DFT results

DFT-PBEsol run on Ni4ZnAl(100) (C2/m, monoclinic), 3.8 Å film finished: surface energy per unit area = 2.55 J/m2
DFT (LDA) run on Sc4Te4Se (C2/m), (110) surface, 15.1 Å film (remark: doubtful: it includes the strain energy of another functional's geometry) finished: surface energy per unit area = 1.09 J/m2
DFT-HSE06 run on La6BiSe5(010) (C2/m, monoclinic), 19.5 Å film (remark: doubtful: it includes the strain energy of another functional's geometry) finished: surface energy per unit area = 0.86 J/m2
DFT-PBEsol run on NaO4I(001) (C2/c, monoclinic), 5.9 Å film finished: surface energy per unit area = 0.19 J/m2
MACE-MPA-0 (machine-learned potential) run on LaAgSb2(100) (P4/nmm, tetragonal), 6.6 Å film finished: surface energy per unit area = 0.88 J/m2
vdW-DF2 run on BaVSn2F8(010) (P-1, triclinic), 11.0 Å film (remark: doubtful: it includes the strain energy of another functional's geometry) finished: surface energy per unit area = 0.25 J/m2
DFT-PBEsol run on Hf2S (P63/mmc), (11-20) surface, 10.0 Å film finished: surface energy per unit area = 2.02 J/m2
DFT (LDA) run on PtNiZn3 (C2/c), (001) surface, 8.6 Å film (remark: doubtful: it includes the strain energy of another functional's geometry) finished: surface energy per unit area = 1.57 J/m2
SevenNet-l3i5 (machine-learned potential) run on MnNi5 (Cmmm), (010) surface, 15.7 Å film finished: surface energy per unit area = 2.01 J/m2
SevenNet-0 (machine-learned potential) run on SrIrNiZn (R3m), (11-20) surface, 6.3 Å film finished: surface energy per unit area = 1.30 J/m2
DFT-r2SCAN run on Pt8In(001) (I4/mmm, tetragonal), 5.9 Å film finished: surface energy per unit area = 1.92 J/m2
DFT (LDA) run on Ba2SbSnP(100) (P21/m, monoclinic), 14.7 Å film finished: surface energy per unit area = 0.42 J/m2